Computed values

* AlN in P6$_{3}$mc, I1 stacking fault on (0001), free-electron density of 10×10²⁰ /cm³: DFT-r2SCAN (remark: not checked against measurements) fault energy per unit area -7.5 mJ/m²